Formula, Space group, System, Functional, Remark, Result
SrPtAuSn2, P4/nmm, "(100) surface, 9.4 Å film", DFT-PBEsol, -, electron work function 3.99 eV
6R-CaSi2, "R-3m, no. 166", "scandium substituting for calcium (Sc_Ca), site fraction 1/8", DFT-PBEsol, -, mean density of states in a window of roughly ±0.4 eV centred on EF 0.264 states/eV per atom
Ti6Zn7, "R-3m, no. 166", -, DFT-PBEsol, -, ΔEf -0.21 eV atom⁻¹
MAX-phase V2GaC, -, "(10-10) slab, 12.6 Å thick film", DFT-r2SCAN, -, mean density of states in a window of roughly ±0.2 eV centred on EF 0.704 states/eV per atom
CuHgO2, "C2/m, no. 12", "(010) slab, 6.0 Å thick film", DFT-PBEsol, -, maximum local spin moment 0.000 μ_B
HfTi3Ga2Si4, "Cm, no. 8", -, BEEF-vdW, -, "mean density of states in a window of roughly ±0.4 eV centred on EF 0.532 states/eV per atom; E_mix (ref. Hf2GaSi2 and Ti2GaSi2, both Immm) 10.82 meV/atom"
Cs2PSe5, "P-1, no. 2", "tellurium substituting for phosphorus (Te_P), site fraction 1/4", DFT (LDA), -, net spin magnetic moment per cell 1 μ_B; maximum local spin moment 0.335 μ_B
Cs5HF4, "I4/m, no. 87", "(110) slab, 6.7 Å thick film", PBEsol+D3(BJ), doubtful: it includes the strain energy of another functional's geometry, surface energy 0.40 J m-2